DFT results

Calculations on Pb6SSe3Te2 (space group Pm) with DFT-PBEsol yield a theoretical minimum direct band gap of 0.321 eV.

Calculations on Ge3Si3Sb8 (space group Pm) with DFT (LDA) yield a theoretical energy band gap of 0.00 eV.

Calculations on GeBiSbS<sub>4</sub> (space group I-4m2) with DFT-PBEsol yield a cell volume per atom of 23.3 A^3/atom.

With DFT-PBEsol, we obtain for In2Al5AsSb4P2 (space group Cm) (+1% uniaxial strain along [100], other dimensions held) an orientationally averaged effective hole mass (harmonic average) of 0.267 m₀, an E<sub>strain</sub> of 0.728 meV per atom and a uniaxial stress (+ tensile, − compressive) of 0.870 GPa.

Calculations on the Ba-Eu-Al compound Ba<sub>2</sub>Eu<sub>2</sub>Al<sub>5</sub> (space group P6<sub>3</sub>/mmc) with PBE+U yield a maximum local spin moment of 6.800 Bohr magnetons.

Calculations on Ga3P2As (space group P3m1) (+0.75% uniaxial strain along [0001]) with GFN1-xTB (tight binding) (remark: without LO-TO splitting) yield a highest phonon wavenumber at q = 0 (without LO–TO splitting) of 322 1/cm.

Calculations on the cesium copper scandium chloride Cs<sub>2</sub>CuScCl<sub>6</sub> (space group P-3m1) (-1.5% (11-20) biaxial strain) with DFT-PBE yield a theoretical energy band gap of 1.59 eV.

Calculations on ordered Ge<sub>0.25</sub>Si<sub>0.75</sub>O<sub>2</sub> (space group Cmmm) (+1.5% (010) biaxial strain) with PET-MAD-S 1.6 (machine-learned potential) (remark: without LO-TO splitting) yield a highest phonon wavenumber at q = 0 (without LO–TO splitting) of 891 1/cm.

With DFT (LDA), we obtain for In<sub>2</sub>S<sub>2</sub>Se (space group P-3m1) a min. optical phonon freq. at Γ (imag. as negative) of -118.5 1/cm.

With rigid-ion Morse (force field), we obtain for ordered Sn<sub>0.5</sub>Si<sub>0.5</sub>O<sub>2</sub> (space group Cmmm) an incompressibility of 259 GPa.

With PET-MAD-S 1.6 (machine-learned potential), we obtain for Zr2Ir (space group I4/mcm) (+0.5% biaxial strain in the (001) plane) a cell volume per atom of 20.5 A^3/atom.

With DFT-PBEsol, we obtain for the Co-Pd compound CoPd (space group Pm) ([001], [010] shear strain component = +6.75%) a mean distance to the closest neighbouring atom of 2.491 Å, a shortest Co–neighbor distance in the first coordination shell of 2.418 Å and a maximum first-shell bond length around cobalt of 2.818 Å.

With DFT (LDA), we obtain for the titanium tantalum aluminum carbide TiTaAlC (space group P-3m1) (+3% (0001) biaxial strain) a density of states within about 0.2 eV of the Fermi energy of 0.317 states/eV per atom.

With LDA+U, we obtain for HfTiV2O8 (space group Cm) a maximum local spin moment of 1.003 Bohr magnetons.

Calculations on the hafnium molybdenum titanium oxide HfMoTiO<sub>6</sub> (space group Imm2) with MACE-MPA-0 (machine-learned potential) yield a cell volume per atom of 10.4 A^3/atom.

With DFT-PBE, we obtain for the barium calcium hafnium oxide Ba<sub>2</sub>CaHf<sub>3</sub>O<sub>9</sub> (space group Amm2) (under uniaxial strain of -1.2% in the [100] direction) an orientationally averaged effective hole mass (harmonic average) of 1.335 m₀, an E<sub>strain</sub> of 1.980 meV per atom and a uniaxial stress (+ tensile, − compressive) of -3.508 GPa.

Calculations on zinc-blende GaP (space group F-43m) with DFT (LDA) yield a theoretical energy band gap of 1.36 eV. When it is measured, the band gap is 2.26 eV (cubic, 300 K).

Calculations on L12 TiPd3 (space group Pm-3m) with DFT-PBE yield a ⟨v<sub>F</sub>⟩ of 2.373 10⁵ m/s, a free-carrier plasma energy averaged over all directions of 2.554 eV and a ⟨ρλ⟩ (orientational average) of 32.08 10⁻¹⁶ Ω m².

With DFT-PBEsol, we obtain for ordered Hf<sub>0.5</sub>Ti<sub>0.5</sub>O<sub>2</sub> (space group R-3m) (10 GPa) an a-axis lattice constant of 3.452 Å, a c lattice constant of 16.59 Å, a theoretical density of 8.450 g/cm³, a mean distance to the closest neighbouring atom of 2.063 Å, a shortest Hf–neighbor distance in the first coordination shell of 2.126 Å and a maximum first-shell bond length around hafnium of 2.145 Å. In the lab, Hf0.5Ti0.5O2 (Pbcn) at ambient pressure shows a density of 7.21 g/cm³.

Calculations on beta-tin Si (space group I41/amd) (-1.2% uniaxial strain along [110]) with DFT-PBE yield a density of states within about 0.2 eV of the Fermi energy of 0.348 states/eV per atom, a ⟨v<sub>F</sub>⟩ of 12.58 10⁵ m/s, an E<sub>strain</sub> of 1.510 meV per atom and a uniaxial stress (+ tensile, − compressive) of -2.845 GPa.

With DFT (LDA), we obtain for a two-dimensional (2D) nanosheet of Ge<sub>4</sub>P<sub>2</sub>BrCl a m<sub>e</sub>* of 0.46 m₀.

Calculations on the tungsten zirconium selenide W<sub>3</sub>ZrSe<sub>8</sub> (space group Pmm2) with GFN1-xTB (tight binding) yield a cell volume per atom of 20.0 A^3/atom.

Calculations on a sheet of TlBr (+3.2% biaxial strain in its plane) with DFT (LDA) (remark: without LO-TO splitting) yield a highest phonon wavenumber at q = 0 (without LO–TO splitting) of 125 1/cm.

With DFT-r2SCAN, we obtain for a sheet of WS2 (+1% biaxial strain in its plane) an ionization potential (IP) of 5.83 eV.

Calculations on CdMnTi2O6 (space group R3) with SevenNet-0 (machine-learned potential) yield a min. optical phonon freq. at Γ (imag. as negative) of 111.5 1/cm.

Calculations on ordered Sc<sub>0.75</sub>Al<sub>0.25</sub>N (space group Pm) with DFT (LDA) yield a theoretical energy band gap of 0.95 eV.

With DFT (LDA), we obtain for Au<sub>2</sub>In<sub>2</sub>SSe<sub>3</sub> (space group C2) a m<sub>e</sub>* of 0.28 m₀.

With DFT-PBEsol, we obtain for a two-dimensional (2D) nanosheet of Sc<sub>2</sub>C<sub>2</sub>IBr a theoretical energy band gap of 0.00 eV.

With DFT-PBEsol, we obtain for the bismuth scandium aluminum oxide Bi<sub>2</sub>ScAlO<sub>6</sub> (space group P4/mmm) (1.5 GPa) an a-axis lattice constant of 3.911 Å, a c lattice constant of 7.680 Å, a theoretical density of 8.283 g/cm³, a mean distance to the closest neighbouring atom of 2.056 Å, a shortest Al–neighbor distance in the first coordination shell of 1.797 Å and a maximum first-shell bond length around aluminum of 1.955 Å.

Calculations on the Fe-Co compound FeCo<sub>2</sub> (space group C2/m) (+3% (001) biaxial strain) with DFT-PBEsol yield a theoretical energy band gap of 0.00 eV.

With WC, we obtain for the manganese iron nitride MnFe<sub>3</sub>N (space group Pm-3m) (under uniaxial strain of -1% in the [110] direction) a theoretical energy band gap of 0.00 eV.

With DFT-PBEsol, we obtain for α-Ti<sub>3</sub>AlC<sub>2</sub> (remark: doubtful: the average over energy may be far from the value at the Fermi level itself, and can even change the other way) a density of states within about 0.4 eV of the Fermi energy of 0.325 states/eV per atom.